Computed values

Task: estimate the ωB97M-V//ωB97X-D3(BJ) result for gaseous MoBr5⁻ (triplet, anion of: molybdenum pentabromide) (remark: the singlet is spin-contaminated, so the true gap is probably about twice this).
Answer: E(singlet) − E(triplet) 0.36 eV

Task: estimate the r2SCAN-D4//ωB97X-D3(BJ) result for the gas-phase dissociative electron attachment e⁻ + IrMeF → IrMe + F⁻ (remark: not checked against measurements; a ground state's spin is unsure).
Answer: thermochemical onset at 0 K 0.93 eV

Q: What does r²SCAN give for wurtzite GaN alloyed with Ca and Zr at 16.7% and 16.7% of the cation sites, respectively (stress-free, one quasi-random Ga32Ca8Zr8N48 cell) (remark: the same calculation in r2SCAN+rVV10 missed its lab check)?
A: The basal-plane high-frequency permittivity ε_∞,11, 3 ∥ c is 5.93 and the ε_zz^∞ (z ∥ c) is 6.03.

Task: estimate the rev-vdW-DF2//r2SCAN+rVV10 result for the reaction [C2H6N]* + Ru(chd)(CO)3 → [C2H6N]Ru(chd)(CO)2* + CO (Ru(chd)(CO)3 = tricarbonyl(1,3-cyclohexadiene)ruthenium) at a full inhibitor layer of bis(dimethylamino)dimethylsilane (bound by SiMe2(NMe2)2 → SiC4H12N* + C2H6N*; 1.1 per nm²) on pristine (100) surface of TiN (1.78 nm² cell) (remark: not checked against measurements; a spectator ligand has slipped on or left its metal; from a constrained structure, not a true saddle; its electronic state is in doubt; the true top may be higher).
Answer: apparent barrier (transition state vs. separated reactants) 1.66 eV and activation barrier relative to the adsorbed state 2.09 eV

Q: What does harmonic transition-state theory on RPBE//rev-vdW-DF2 give for the reaction CNH* → NH* + C* on Sc/Si-terminated ScSi(010) (axes c < a < b) (remark: the program warned about an electronic state)?
A: The log₁₀ of the forward rate constant k_f (s⁻¹) at 200 °C is 1.3, the log₁₀ of the forward rate constant k_f (s⁻¹) at 300 °C is 3.4, the log₁₀ of the forward rate constant k_f (s⁻¹) at 400 °C is 4.9 and the log10 of the reverse rate constant in s⁻¹ at 300 °C, per site at unit coverages is 8.5.

Task: estimate the rev-vdW-DF2 result for the elementary step CNCO* + * → CN* + CO* on Co(0001).
Answer: transition-state N–C bond length for the bond being broken 1.66 Å, ν_imag of the transition state (magnitude, slab frozen) 366 cm⁻¹, net Bader charge on the adsorbate in the activated complex -1.06 e and zero-point energy contribution to the forward activation barrier -0.11 eV

Task: estimate the DD-RSH-CAM result for Ge on Zn's site in zinc-blende ZnSe (F-43m) (remark: a charge may not be stable).
Answer: photoluminescence linewidth at 300 K for recombination of a conduction-band electron with the defect in charge state +2 0.44 eV

Task: estimate the transition-state theory on HSE06-D3(BJ)//r2SCAN+rVV10 result for tetrakis(dimethylamido)hafnium adsorbed on a full inhibitor layer of ethanol (bound by EtOH + OH* → C2H5O* + H2O; 5.9 per nm²) on amorphous HfO₂ with 6.7×10¹⁴ OH/cm² (1.19 nm² cell) (remark: not checked against measurements; one patch of a glass that a learned potential made; with estimated vibrations).
Answer: Arrhenius parameter E_a of molecular desorption at 250 °C 0.80 eV, log10 of the rate coefficient for molecular desorption in s⁻¹ at 150 °C 9.5, log10 of the rate coefficient for molecular desorption in s⁻¹ at 250 °C 11.3 and log10 of the rate coefficient for molecular desorption in s⁻¹ at 350 °C 12.6

Task: estimate the r2SCAN+rVV10 result for a 90° ferroelectric domain wall lying in the (011) plane of Pca2_1 Hf₀.₇₅Zr₀.₂₅O₂ in the head-to-tail configuration (a twin that exchanges b and c, by the operation (a,c,b), cations ordered with one Zr in each 12-atom cell) (remark: not checked against measurements).
Answer: calculated bandgap (of a single domain, on the supercell's k-mesh) 4.70 eV, calculated bandgap (with the walls, on the supercell's k-mesh) 4.63 eV, ΔE_VBM relative to a single domain 0.06 eV, ΔE_c relative to a single domain -0.01 eV and size of the potential step across the wall 0.13 eV

Q: What does r²SCAN give for a Zn atom (bonded to 4 O; 3.86 Å from the defect) at an O vacancy holding two H (charge 0; as two H on metals; the missing O was bonded to 3 In; nearest metals In at 1.9 Å, In at 2.2 Å, In at 2.3 Å, Zn at 2.9 Å and Zn at 3.2 Å) in In-Ga-Zn oxide (amorphous, 4:2:3 metal atomic ratio) (remark: such values missed their lab check; a learned potential made the glass)?
A: The ⁶⁷Zn quadrupolar coupling constant C_Q is -29.3 MHz and the EFG asymmetry parameter η is 0.38.

Task: estimate the PBEsol on r2SCAN+rVV10 geometries result for Si in place of Hf at the head-to-tail 90° domain wall on (011) in polar orthorhombic (Pca21) HfO2 (a twin that exchanges b and c, by the operation (a,c,b), charge 0, defect at (0.5, 0.5, 0) of the non-polar parent's cell, one defect per 74 Å² of wall, wall moving with oxygen staying in its cation tetrahedron) (remark: not checked against measurements).
Answer: DW migration barrier, defect-free, same wall area 0.079 eV

Task: estimate the RPBE on rescaled r2SCAN geometries result for Cl trapped at a vacancy of N in ZrN (Fm-3m) (Cl next to 6 Zr and 12 N, including the vacancy's formation, Cl taken from HCl with release of H2, removed N referred to the pure element) (remark: not checked against measurements).
Answer: energy of solution ΔE_sol (ZPE not included) 4.93 eV and solution energy including r2SCAN zero-point energy 4.95 eV

Task: estimate the CCSD(T)//ωB97X-D3(BJ) result for gaseous AlH2(nBu) (name: butyldihydridoaluminium) (remark: not checked against measurements).
Answer: electron affinity (adiabatic) 0.26 eV and vertical detachment energy (VDE) of the anion 0.92 eV

Task: estimate the HSE06 on r2SCAN geometries result for an O atom (bonded to 2 In and 1 Zn; to 3 In and 1 Zn without the defect; 2.65 Å from the defect) at an O vacancy (charge +2; the missing O was bonded to 2 In and 1 Ga; nearest metals In at 2.2 Å, Ga at 2.3 Å, In at 2.4 Å, In at 3.3 Å and Ga at 3.6 Å) in InGaZnO₄ in a low-density amorphous state at 5.53 g/cm³ (remark: such values missed their lab check; a learned potential made the glass).
Answer: ¹⁷O quadrupole coupling C_Q (eQV_zz/h) 6.94 MHz

Task: estimate the GGA-PBEsol result for the band of the torsion of OH bonded to Si (mixed with the bend of OH bonded to Hf and Si; one mode per cell) at the reacting site before the step O-H* + (O)2HfCl2* → (O)3HfCl* + HCl (earlier: HfCl4 binds at O-H and loses Cl as HCl, then the grafted group loses Cl as HCl to another O-H) on a-SiO₂ surface at a coverage of 4.1 OH/nm² (1.5 nm² cell) (remark: not checked against measurements; one small patch, and a learned potential made the glass).
Answer: out-of-plane IR intensity per cell 0.0 km/mol

Task: estimate the HSE06+D3(BJ)//r2SCAN+rVV10 result for Ti_2 cluster on the clean α-Al₂O₃(0001) surface (unreacted with the surface) (remark: the same calculation in r2SCAN+rVV10 missed its lab check).
Answer: energy of the heaped or upright form less the flat-lying form 2.07 eV

Q: What does ωB97M-V//ωB97X-D3(BJ) give for the gas-phase dissociation TaCl2(OMe)⁺ → TaCl(OMe)⁺ + Cl (remark: not checked against measurements)?
A: The dissociation energy D_0 is 5.03 eV.

Q: What does r2SCAN+rVV10 give for the band of the As-H stretch of AsH bonded to As and two Ga (4 modes per cell) on GaAs(100)-(2×2), ending in As dimers with one H each (1.3 nm² cell)?
A: The average length of the stretching bonds is 1.514 Å and the bond-projected interatomic force constant in Cartesian coordinates is 17.0 eV/Å².

Task: estimate the LDA result for ZrO₂ in the antipolar Pbca structure, dual-substituted on the cation sublattice with 6.25% Y and 6.25% Nb (clamped to the polar phase's (001) plane at 0% biaxial strain, in its own lowest orientation, one quasi-random Zr28Y2Nb2O64 cell) (remark: not checked against measurements).
Answer: energy relative to the polar o-phase (Pca2_1) film -12.1 meV per formula unit

Q: What does scalar-relativistic LDA give for an isolated pair of neutral Mo and Pd atoms (lowest electronic state found, spin-unrestricted) (remark: unlike r2SCAN's)?
A: The net number of unpaired spins at a separation of 0.5 Å is 4 and the net number of unpaired spins at a separation of 1.6 Å is 2.

Task: estimate the r2SCAN+rVV10 result for a substrate-free brookite-type TiO₂ film ((010) orientation, 7 cation layers) (indexed on a 9.2 × 5.4 × 5.1 Å cell, bare) (remark: not checked against measurements).
Answer: ECN of cation layer 1 from each surface, averaged over the two sides 4.5, ECN of cation layer 2 from each surface, averaged over the two sides 5.5, ECN of cation layer 3 from each surface, averaged over the two sides 5.7 and ECN of cation layer 4 from each surface, averaged over the two sides 5.7

Task: estimate the r2SCAN-D4//PBE0-D3(BJ) result for the gas-phase reaction BEt3 + H2S → BEt2(SH) + C2H6 (remark: not checked against measurements; the barrier from the reactants' complex may be much higher).
Answer: one-step enthalpic barrier at 298 K, measured from the isolated reactants 62.9 kJ/mol

Task: estimate the r²SCAN result for an In atom (with a share of the trapped electrons; neighbours O at 2.12, 2.17, 2.19, 2.36 and 2.41 Å; nearest metal In at 3.04 Å; 3.37 Å from the defect) at interstitial H (charge -1; as a hydroxyl; nearest metals In at 2.5 Å, In at 2.6 Å, In at 2.7 Å, Zn at 2.8 Å and In at 2.8 Å) in In-Ga-Zn oxide (amorphous, 3:1:1 metal atomic ratio) (remark: such values missed their lab check, which had only other elements; a learned potential made the glass; metals trap two of the electrons, and in HSE06 such forms are almost never as stable as charge +1; includes a lasting rearrangement of the glass).
Answer: indium-115 quadrupolar coupling C_Q -219 MHz and EFG asymmetry parameter η 0.24

Task: estimate the rev-vdW-DF2 result for CN(a) → C(a) + N(a) over the Al/Ni-terminated NiAl(110) facet (remark: not checked against measurements).
Answer: Δ_rE for separately adsorbed species 0.17 eV

Task: estimate the r2SCAN+rVV10 result for the reaction [C6H5N]H* + Hf(NMe2)4 → [C6H5N]Hf(NMe2)3* + HNMe2 (Hf(NMe2)4 = tetrakis(dimethylamido)hafnium) at a full inhibitor layer of aniline (bound by aniline + OH* → C6H6N* + H2O; 3.8 per nm²), less one molecule per cell, on amorphous RuO₂ film on Ru(0001) bearing 3.8 OH/nm² (model of the native oxide on Ru) (1.57 nm² cell) (remark: its electronic state is in doubt; one patch of a glass that a learned potential made).
Answer: shorter reacting H–N bond distance at the saddle point 1.31 Å, max of the two reacting H-N distances at the TS 1.33 Å, shorter reacting Hf–N bond distance at the saddle point 2.23 Å and max of the two reacting Hf-N distances at the TS 2.31 Å

Task: estimate the r2SCAN with HSE06 band edges result for Ti on Si's site in Si2ON2 (Cmc21) (remark: this method missed its lab check on levels).
Answer: ZPL for capture of a valence-band hole (initial charge state -1) 4.66 eV, Franck–Condon shift for hole capture at charge -1 0.94 eV, average phonon energy ⟨ħω⟩ for hole trapping at a defect of charge -1 102 meV, lower bound on the HR factor for hole capture at charge -1 9.2, classical energy barrier for hole capture by multiphonon emission at charge -1 3.71 eV and FWHM at 300 K of the luminescence from hole capture by a centre of charge -1 0.74 eV

Q: What does r2SCAN+rVV10 give for one molybdenum atom on an unsupported 1T-phase PtSe₂ monolayer with one selenium vacancy on the upper side (where it lands from below) (remark: this method missed its lab check)?
A: The z (mid-plane of the sheet = 0) is -2.80 Å.

Q: What does r2SCAN+rVV10//rev-vdW-DF2 give for Si₃Ti₅ (101̄0) (P6₃/mcm) (outer planes as cut: Ti2/Ti2/Si2/Si2 at depths of 0.0/0.5/0.9/2.3 Å) (remark: not checked against measurements)?
A: The surface energy (at mid-range chemical potentials) is 2.67 J m-2.

Task: estimate the LAK on r2SCAN geometries result for a Ga atom (bonded to 4 O; 3.86 Å from the defect) at an O vacancy holding one H (charge -1; as H on metal; the missing O was bonded to 1 In and 2 Ga; nearest metals Ga at 1.8 Å, Ga at 1.8 Å, In at 2.1 Å, Ga at 3.6 Å and Ga at 3.6 Å) in In-Ga-Zn oxide (amorphous, 2:3:1 metal atomic ratio) (remark: such values missed their lab check; a learned potential made the glass; it may ionize in a larger cell; metals trap two of the electrons, and in HSE06 such forms are almost never as stable as charge +1).
Answer: NQCC C_Q for Ga-71 -26.2 MHz

Task: estimate the rev-vdW-DF2 result for an antiparallel ZrSe₂ bilayer undergoing an interlayer translation from the AbC AcB to the AbC BaC registry (at -4% biaxial strain, sites lettered from the bottom, anions in capitals) (remark: the same calculation in r2SCAN+rVV10 missed its lab check; rough, as the gap is nearly or fully closed; sensitive to the choice of valence shells).
Answer: shear domain wall thickness in the FK model 4.29 nm

Task: estimate the r²SCAN result for an O atom (bonded to 4 Zn; 3.91 Å from the defect) at interstitial H (charge +1; as a hydroxyl; nearest metals Zn at 2.4 Å, Zn at 2.4 Å, Zn at 2.5 Å, Zn at 2.9 Å and Zn at 2.9 Å) in In-Zn-O in the amorphous phase (In:Zn at. ratio 1:3) (remark: not checked against measurements; a learned potential made the glass; without the cell's charged background, about 0.2 eV higher per unit of positive charge; with the core hole its sign may differ).
Answer: initial-state O 1s core-level binding energy shift relative to the O average in the defect-free film 0.29 eV and initial-state contribution to the O 1s binding energy shift, referenced to the same atom with no defect present 0.14 eV

Task: estimate the RPBE on rescaled rev-vdW-DF2 geometries result for interstitial C in the W(110) subsurface (1.8 C atoms/nm², most stable site 2.15 to 4.3 Å deep) (remark: the same calculation in rev-vdW-DF2 missed its lab check on pure metals).
Answer: E_abs (C reference: CH₄(g) − 2 H₂(g), exothermic if < 0) 3.22 eV and energy with respect to surface-adsorbed C 2.07 eV